Computed values

a single Hf adatom at a close-packed step of V(110) by transition-state theory on r2SCAN+rVV10 with PBEsol's prefactor (remark: this method missed its lab check on barriers; the prefactor is assumed, and may be tenfold off) -> rate per path of descending the step by exchange (25 °C) 540000 s⁻¹, rate per path of descending the step by exchange (100 °C) 1e+07 s⁻¹, rate per path of descending the step by exchange (250 °C) 3e+08 s⁻¹, rate per path of descending the step by exchange (400 °C) 2e+09 s⁻¹
single adatom of W at a step of type A (square microfacet) on Os(0001) by transition-state theory on r2SCAN+rVV10 (remark: this method missed its lab check on barriers; the prefactor is assumed, and may be tenfold off) -> rate per path of descending the step by exchange (25 °C) 2.5e-05 s⁻¹, rate per path of descending the step by exchange (100 °C) 0.065 s⁻¹, rate per path of descending the step by exchange (250 °C) 520 s⁻¹, rate per path of descending the step by exchange (400 °C) 75000 s⁻¹